First-principles data

Formula	Space group	Case	Theory	Result
Sc$_{5}$PdZn$_{4}$	P4/mmm, tetragonal	-	r2SCAN+SOC	electronic DOS in a window of about ±0.2 eV centered on the Fermi energy 0.740 states/eV per atom
NbW$_{7}$	P4/mmm, tetragonal	uniaxially strained by +3.6% along [110], zero transverse strain	DFT-LDA	electronic DOS in a window of about ±0.2 eV centered on the Fermi energy 0.399 states/eV per atom
Ag$_{5}$Zn$_{4}$Al	P4/mmm, tetragonal	-	r2SCAN meta-GGA	electronic DOS in a window of about ±0.2 eV centered on the Fermi energy 0.224 states/eV per atom
Ta$_{2}$Ag	Fmmm, orthorhombic	-	r2SCAN meta-GGA	electronic DOS in a window of about ±0.2 eV centered on the Fermi energy 0.629 states/eV per atom; mean Fermi speed 4.663 10⁵ m/s; Voigt–Reuss–Hill shear modulus 57.23 GPa; E$_{VRH}$ 154.2 GPa; Poisson's ratio (Hill) 0.347; longitudinal wave speed c$_{L}$ in a polycrystal 4.082 km/s